| Crystal | Symmetry | Case | Method | Remark | Result |
|---|---|---|---|---|---|
| m-HfO₂ | - | Sn–F defect pair (Sn_Hf–Fᵢ), charge state -3 | DFT (r2SCAN) | such values missed their lab check | initial-state O 1s core-level binding-energy shift relative to the perfect crystal (single atom 3.3 Å from the defect center, lower value of the 2 inequivalent sites at that distance) -0.99 eV; initial-state O 1s core-level binding energy shift relative to the pristine crystal for an atom 3.3 Å from the defect center (higher value of 2 inequivalent site types at that distance) -0.64 eV; initial-state shift in O 1s core-electron binding energy (ΔCEBE) from its perfect-crystal value, for a single atom 3.4 Å from the defect center -0.81 eV; initial-state shift in O 1s core-electron binding energy (ΔCEBE) from its perfect-crystal value, for a single atom 3.6 Å from the defect center -0.75 eV; initial-state shift in O 1s core-electron binding energy (ΔCEBE) from its perfect-crystal value, for a single atom 3.7 Å from the defect center -0.89 eV; initial-state shift in O 1s core-electron binding energy (ΔCEBE) from its perfect-crystal value, for a single atom 3.9 Å from the defect center -0.71 eV |
| low quartz (SiO₂) | - | As–Sn defect pair (As_Si–Sn_Si), charge state +1 | DFT (r2SCAN) | such values missed their lab check | initial-state O 1s core-level binding-energy shift relative to the perfect crystal (single atom 3.1 Å from the defect center, lower value of the 2 inequivalent sites at that distance) 0.97 eV; initial-state O 1s core-level binding energy shift relative to the pristine crystal for an atom 3.1 Å from the defect center (higher value of 2 inequivalent site types at that distance) 1.07 eV; initial-state shift in Si 2p core-electron binding energy (ΔCEBE) from its perfect-crystal value, for a single atom 3.5 Å from the defect center 1.24 eV; initial-state shift in Si 2p core-electron binding energy (ΔCEBE) from its perfect-crystal value, for a single atom 3.6 Å from the defect center 0.60 eV; initial-state shift in Si 2p core-electron binding energy (ΔCEBE) from its perfect-crystal value, for a single atom 3.9 Å from the defect center 1.21 eV; initial-state shift in Si 2p core-electron binding energy (ΔCEBE) from its perfect-crystal value, for a single atom 4.0 Å from the defect center 0.54 eV |
| sapphire (Al₂O₃) | - | Au atom occupying an Al lattice site, charge state +2 | DFT (r2SCAN) | such values missed their lab check | average initial-state O 1s core-level shift (CLS, binding-energy scale) from pristine bulk for 3 atoms in the shell 2.0 Å from the defect center, lower in value of the shell's 2 environments 2.30 eV; oxygen 1s initial-state chemical shift in binding energy, referenced to the perfect lattice and averaged over the 3 atoms in the higher-valued of 2 distinct sets lying 2.0 Å from the centre of the defect 2.61 eV; mean initial-state O 1s binding energy shift of 3 atoms at 3.2 Å from the defect centre, relative to the pristine crystal 0.79 eV |
| HfZrO4 | Pc | C on O's site next to N on O's site, polar orthorhombic phase, Hf and Zr in alternate (001) planes, charge +1, on the O site with 2 Hf at 2.12 to 2.24 Å and 2 Zr at 2.15 to 2.26 Å and the O site with 2 Hf at 2.13 to 2.25 Å and 2 Zr at 2.13 to 2.26 Å | DFT (r2SCAN) | such values missed their lab check | initial-state shift in O 1s core-electron binding energy (ΔCEBE) from its perfect-crystal value, for a single atom 2.6 Å from the defect center 0.18 eV; initial-state O 1s core-level binding-energy shift relative to the perfect crystal (single atom 2.8 Å from the defect center, lower value of the 2 inequivalent sites at that distance) 0.19 eV; initial-state O 1s core-level binding energy shift relative to the pristine crystal for an atom 2.8 Å from the defect center (higher value of 2 inequivalent site types at that distance) 0.31 eV; initial-state shift in O 1s core-electron binding energy (ΔCEBE) from its perfect-crystal value, for a single atom 2.9 Å from the defect center 0.11 eV; initial-state shift in O 1s core-electron binding energy (ΔCEBE) from its perfect-crystal value, for a single atom 3.0 Å from the defect center 0.05 eV; O 1s EB(defective) − EB(pristine), initial state only, single atom, 3rd highest value of 3 kinds of site at 3.1 Å from the defect centre 0.05 eV |
| rutile SnO₂ | - | In atom occupying a Sn lattice site, charge state -1 | DFT (r2SCAN) | such values missed their lab check | average initial-state O 1s core-level shift (CLS, binding-energy scale) from pristine bulk for 4 atoms in the shell 2.1 Å from the defect center, lower in value of the shell's 2 environments -0.83 eV; oxygen 1s initial-state chemical shift in binding energy, referenced to the perfect lattice and averaged over the 2 atoms in the higher-valued of 2 distinct sets lying 2.1 Å from the centre of the defect -0.74 eV; mean initial-state O 1s binding energy shift of 4 atoms at 3.6 Å from the defect centre, relative to the pristine crystal -0.32 eV |
| ZnGaInO₄ | P2/m | Hf–Hf defect pair (Hf_In–Hf_In), Ga and Zn arranged in rows, +2 charge state, 6-fold oxygen-coordinated In site, bond lengths 2.17 to 2.23 Å | DFT (r2SCAN) | such values missed their lab check | mean initial-state O 1s binding energy shift of 2 atoms at 5.3 Å from the defect centre, relative to the pristine crystal 0.81 eV; mean initial-state O 1s binding energy shift of 2 atoms at 5.6 Å from the defect centre, relative to the pristine crystal 0.95 eV; mean initial-state O 1s binding energy shift of 2 atoms at 6.2 Å from the defect centre, relative to the pristine crystal 0.84 eV |
| hexagonal La2O3 | P-3m1 | interstitial H next to interstitial O, charge +1, on the O site with 6 La at 2.73 Å | DFT (r2SCAN) | such values missed their lab check | initial-state shift in O 1s core-electron binding energy (ΔCEBE) from its perfect-crystal value, for a single atom 3.7 Å from the defect center 0.23 eV; initial-state shift in O 1s core-electron binding energy (ΔCEBE) from its perfect-crystal value, for a single atom 3.8 Å from the defect center 0.21 eV; mean initial-state O 1s binding energy shift of 2 atoms at 4.3 Å from the defect centre, relative to the pristine crystal 0.13 eV; initial-state shift in O 1s core-electron binding energy (ΔCEBE) from its perfect-crystal value, for a single atom 4.4 Å from the defect center 0.21 eV; initial-state shift in O 1s core-electron binding energy (ΔCEBE) from its perfect-crystal value, for a single atom 5.1 Å from the defect center 0.21 eV |
| monoclinic ZrO₂ | - | La atom occupying a Zr lattice site, charge state -1 | DFT (r2SCAN) | such values missed their lab check | initial-state shift in O 1s core-electron binding energy (ΔCEBE) from its perfect-crystal value, for a single atom 2.2 Å from the defect center -0.39 eV; initial-state O 1s core-level binding-energy shift relative to the perfect crystal (single atom 2.3 Å from the defect center, lower value of the 2 inequivalent sites at that distance) -0.52 eV; initial-state O 1s core-level binding energy shift relative to the pristine crystal for an atom 2.3 Å from the defect center (higher value of 2 inequivalent site types at that distance) -0.33 eV; average initial-state O 1s core-level shift (CLS, binding-energy scale) from pristine bulk for 3 atoms in the shell 2.4 Å from the defect center, lower in value of the shell's 2 environments -0.41 eV; initial-state O 1s core-level binding energy shift relative to the pristine crystal for an atom 2.4 Å from the defect center (higher value of 2 inequivalent site types at that distance) -0.26 eV; initial-state shift in O 1s core-electron binding energy (ΔCEBE) from its perfect-crystal value, for a single atom 3.6 Å from the defect center -0.09 eV |
| beta-Ga2O3 | C2/m | C on O's site next to a vacancy of O, charge 0, on the Ga site with 4 O at 1.84 to 1.87 Å, the O site with 3 Ga at 1.84 to 1.94 Å and the O site with 4 Ga at 1.87 to 2.07 Å | DFT (r2SCAN) | such values missed their lab check | mean initial-state O 1s binding energy shift of 2 atoms at 2.3 Å from the defect centre, relative to the pristine crystal 0.26 eV; initial-state shift in O 1s core-electron binding energy (ΔCEBE) from its perfect-crystal value, for a single atom 2.8 Å from the defect center -0.25 eV; initial-state shift in O 1s core-electron binding energy (ΔCEBE) from its perfect-crystal value, for a single atom 2.9 Å from the defect center 0.18 eV; initial-state O 1s core-level binding-energy shift relative to the perfect crystal (single atom 3.6 Å from the defect center, lower value of the 2 inequivalent sites at that distance) -0.78 eV; initial-state O 1s core-level binding energy shift relative to the pristine crystal for an atom 3.6 Å from the defect center (higher value of 2 inequivalent site types at that distance) -0.71 eV; initial-state shift in O 1s core-electron binding energy (ΔCEBE) from its perfect-crystal value, for a single atom 4.2 Å from the defect center 0.22 eV |
| cuprite (Cu₂O) | - | Cu monovacancy, charge state -1 | DFT (r2SCAN) | such values missed their lab check | mean initial-state O 1s binding energy shift of 2 atoms at 1.6 Å from the defect centre, relative to the pristine crystal -1.61 eV; mean initial-state O 1s binding energy shift of 2 atoms at 3.5 Å from the defect centre, relative to the pristine crystal -0.47 eV |
| zircon (ZrSiO₄) | - | H–H defect pair (Hᵢ–Hᵢ), charge state 0 | DFT (r2SCAN) | such values missed their lab check | mean initial-state O 1s binding energy shift of 2 atoms at 2.1 Å from the defect centre, relative to the pristine crystal -0.33 eV; mean initial-state O 1s binding energy shift of 2 atoms at 2.2 Å from the defect centre, relative to the pristine crystal 0.00 eV; mean initial-state O 1s binding energy shift of 2 atoms at 2.5 Å from the defect centre, relative to the pristine crystal 0.18 eV; initial-state shift in Si 2p core-electron binding energy (ΔCEBE) from its perfect-crystal value, for a single atom 2.5 Å from the defect center 0.04 eV; mean initial-state Si 2p binding energy shift of 2 atoms at 2.9 Å from the defect centre, relative to the pristine crystal -0.09 eV; mean initial-state O 1s binding energy shift of 2 atoms at 3.1 Å from the defect centre, relative to the pristine crystal 0.01 eV |
| rutile GeO₂ | - | F atom occupying an O lattice site, charge state +1 | DFT (r2SCAN) | such values missed their lab check | initial-state shift in O 1s core-electron binding energy (ΔCEBE) from its perfect-crystal value, for a single atom 3.2 Å from the defect center 0.24 eV; mean initial-state O 1s binding energy shift of 2 atoms at 3.8 Å from the defect centre, relative to the pristine crystal 0.46 eV; initial-state shift in O 1s core-electron binding energy (ΔCEBE) from its perfect-crystal value, for a single atom 3.9 Å from the defect center 0.58 eV |
| rutile TiO₂ | P4₂/mnm | F atom occupying an O lattice site, charge state +1 | DFT (r2SCAN) | such values missed their lab check | initial-state shift in O 1s core-electron binding energy (ΔCEBE) from its perfect-crystal value, for a single atom 4.0 Å from the defect center 0.20 eV; mean initial-state O 1s binding energy shift of 2 atoms at 4.6 Å from the defect centre, relative to the pristine crystal -0.08 eV |
| wurtzite ZnO | P6₃mc | Se atom occupying an O lattice site, charge state 0 | DFT (r2SCAN) | such values missed their lab check | mean initial-state O 1s binding energy shift of 10 atoms at 3.3 Å from the defect centre, relative to the pristine crystal -0.02 eV; initial-state O 1s core-level binding-energy shift relative to the perfect crystal (single atom 5.2 Å from the defect center, lower value of the 2 inequivalent sites at that distance) -0.05 eV; initial-state O 1s core-level binding energy shift relative to the pristine crystal for an atom 5.2 Å from the defect center (higher value of 2 inequivalent site types at that distance) 0.08 eV |
| cubic Y2O3 | Ia-3 | Si on Y's site next to interstitial O, charge +1, on the Y site with 6 O at 2.25 to 2.33 Å | DFT (r2SCAN) | such values missed their lab check | initial-state shift in O 1s core-electron binding energy (ΔCEBE) from its perfect-crystal value, for a single atom 3.1 Å from the defect center -0.20 eV; initial-state shift in O 1s core-electron binding energy (ΔCEBE) from its perfect-crystal value, for a single atom 3.7 Å from the defect center 0.28 eV; initial-state shift in O 1s core-electron binding energy (ΔCEBE) from its perfect-crystal value, for a single atom 3.8 Å from the defect center 0.20 eV; initial-state shift in O 1s core-electron binding energy (ΔCEBE) from its perfect-crystal value, for a single atom 4.0 Å from the defect center 0.22 eV |
| cubic In₂O₃ | - | Hf–O defect pair (Hf_In–Oᵢ), charge state +1, at the In site coordinated by 6 O at 2.13–2.23 Å | DFT (r2SCAN) | such values missed their lab check | initial-state shift in O 1s core-electron binding energy (ΔCEBE) from its perfect-crystal value, for a single atom 1.0 Å from the defect center 2.14 eV; initial-state shift in O 1s core-electron binding energy (ΔCEBE) from its perfect-crystal value, for a single atom 1.5 Å from the defect center 2.64 eV; initial-state shift in O 1s core-electron binding energy (ΔCEBE) from its perfect-crystal value, for a single atom 2.1 Å from the defect center 0.36 eV; initial-state shift in O 1s core-electron binding energy (ΔCEBE) from its perfect-crystal value, for a single atom 2.2 Å from the defect center 0.40 eV; initial-state shift in O 1s core-electron binding energy (ΔCEBE) from its perfect-crystal value, for a single atom 2.3 Å from the defect center 0.39 eV; initial-state shift in O 1s core-electron binding energy (ΔCEBE) from its perfect-crystal value, for a single atom 2.8 Å from the defect center 0.41 eV |
| tetragonal TiSrO₃ | - | Zn atom occupying a Ti lattice site, charge state -2 | DFT (r2SCAN) | such values missed their lab check | mean initial-state O 1s binding energy shift of 6 atoms at 2.0 Å from the defect centre, relative to the pristine crystal -0.18 eV |